{"compound": "pristine (-111) facet of m-ZrO2", "system": "S atom (in C4H9S; bonded to C, and to Zr of the surface; accepting an H bond from O) of reacted BuSH (split into C4H9S (on Zr) and H (on O)), at a coverage of 0.75/nm²", "method": "r2SCAN on r2SCAN+rVV10 geometries", "remark": "other products may be lower", "Bader charge on S in the ground state [e]": -0.64, "Bader charge of S with the core hole (hole charge included) [e]": -0.37, "adsorbate Bader electron gain in the core-hole state (overstates charge transfer)": 0.31}
{"compound": "hydroxyl-terminated beta-Ga2O3 (010) surface carrying 5.8 OH/nm² at terminal sites and 5.8 OH/nm² at bridging sites", "system": "S atom (in SH; bonded to H, and to Ga of the surface; accepting an H bond from O) of the adsorbed product of the step OH* + H2S → SH* + H2O, at a coverage of 0.73/nm²", "method": "r2SCAN on r2SCAN+rVV10 geometries", "remark": "the product may have lower forms", "Bader charge on S in the ground state [e]": -0.50, "Bader charge of S with the core hole (hole charge included) [e]": -0.29, "adsorbate Bader electron gain in the core-hole state (overstates charge transfer)": 0.36}